We ran DFT (PBEsol) on Zn6S5Se (P3m1) (-1.5% biaxial strain in the (0001) plane) and found that its strain component in the direction normal to (0001) is 0.977 %. When ordered MoS1.25Se0.75 (P3m1) (-1% biaxial strain in the (0001) plane) is calculated with rev-vdW-DF2, the strain component in the direction normal to (0001) is 0.438 %. We ran DFT (PBEsol) on the calcium magnesium arsenide CaMg2As2 (P-3m1) (-0.8% biaxial strain in the (0001) plane) and found that its strain component in the direction normal to (0001) is 0.496 %. When ordered Ga0.625Al0.375Se (P3m1) (+1% biaxial strain in the (0001) plane) is calculated with PBE+D3(BJ), the strain component in the direction normal to (0001) is -0.574 %. We ran DFT (PBE) on Cu2GaAlO4 (P-3m1) (+2% biaxial strain in the (0001) plane) and found that its strain component in the direction normal to (0001) is -0.741 %. We ran DFT (PBE) on ordered In0.5Al0.5P0.5Sb0.375As0.125 (R3m) (-0.5% biaxial strain in the (0001) plane) and found that its strain component in the direction normal to (0001) is 0.263 %. When ordered Mg0.5Zn0.5O (R3m) (-2.4% biaxial strain in the (0001) plane) is calculated with DFT (PBEsol), the strain component in the direction normal to (0001) is 1.824 %. When the titanium niobium carbide TiNbC (P3m1) (-0.5% biaxial strain in the (0001) plane) is calculated with DFT (PBE), the strain component in the direction normal to (0001) is 0.251 %. We ran DFT (r2SCAN) on the Ba-Pt compound BaPt5 (P6/mmm) (+0.75% biaxial strain in the (0001) plane) and found that its strain component in the direction normal to (0001) is -0.607 %. When Zn3SSeTe (P3m1) (-0.5% biaxial strain in the (0001) plane) is calculated with DFT (PBEsol), the strain component in the direction normal to (0001) is 0.320 %. We ran PBE+D3(BJ) on ZrS2 (P-3m1) (-1% biaxial strain in the (0001) plane) and found that its strain component in the direction normal to (0001) is 0.382 %. We ran DFT (PBE) on Ca3SiGe5 (R3) (-0.8% biaxial strain in the (0001) plane) and found that its strain component in the direction normal to (0001) is 0.710 %. We ran DFT (PBE) on the Rh-Co compound RhCo (P-6m2) (+1% biaxial strain in the (0001) plane) and found that its strain component in the direction normal to (0001) is -0.600 %. We ran PBE+D3(BJ) on Pt3SSe5 (R3) (-1.5% biaxial strain in the (0001) plane) and found that its strain component in the direction normal to (0001) is 2.344 %. When Pt3NiAl4 (R3) (-2.4% biaxial strain in the (0001) plane) is calculated with DFT (PBEsol), the strain component in the direction normal to (0001) is 2.474 %. When α-gallium(III) oxide (R-3c) (-0.5% biaxial strain in the (0001) plane) is calculated with DFT (PBE), the strain component in the direction normal to (0001) is 0.356 %. When ordered VW0.5Mo0.5Te4 (P3m1) (-0.5% biaxial strain in the (0001) plane) is calculated with rev-vdW-DF2, the strain component in the direction normal to (0001) is 0.366 %. When ScTaMn4 (P-6m2) (+0.8% biaxial strain in the (0001) plane) is calculated with DFT (PBEsol), the strain component in the direction normal to (0001) is -0.810 %. We ran DFT (PBE) on CoAg3 (P-6m2) (-2% biaxial strain in the (0001) plane) and found that its strain component in the direction normal to (0001) is 1.751 %. When GeSi13 (R3m) (+1.2% biaxial strain in the (0001) plane) is calculated with DFT (PBEsol), the strain component in the direction normal to (0001) is -0.528 %. We ran DFT (PBEsol) on In2CS (R3m) (+2% biaxial strain in the (0001) plane) and found that its strain component in the direction normal to (0001) is -1.067 %. We ran PBE+D3(BJ) on VZrS2Se2 (P-3m1) (+1.5% biaxial strain in the (0001) plane) and found that its strain component in the direction normal to (0001) is -0.720 %. When ordered Ta0.5Nb0.5C (P-6) (+2.4% biaxial strain in the (0001) plane) is calculated with DFT (PBEsol), the strain component in the direction normal to (0001) is -1.977 %. When WMo3S8 (P-6m2) (-2% biaxial strain in the (0001) plane) is calculated with PBE+D3(BJ), the strain component in the direction normal to (0001) is 0.684 %.